Simulation summary

Compound, Space group, System, Theory, Remark, Isotropic part of the ¹⁹⁷Au hyperfine tensor [MHz], Gold-197 anisotropic hf parameter b (A∥ = a + 2b) [MHz]
diamond cubic Si, -, "interstitial gold (Au_i), charge 0, spin 1/2, about Td symmetry, nucleus: Au with 10 Si at 2.49 to 2.79 Å, part of the defect and with the most spin", DD-PBE0 on HSE06 geometries, transition-metal guests' couplings missed their lab check; this charge is never the stable one; probably depends on the cell's size, 761, 0.00
α-quartz SiO2, P3221, "interstitial Au, charge 0, spin 1/2, about C1 symmetry, nucleus: Au with 4 O at 2.33 to 2.65 Å and 1 Si at 2.42 Å, part of the defect and with the most spin", DD-PBE0 on HSE06 geometries, transition-metal guests' couplings missed their lab check; this charge is never the stable one, 2294, 2.57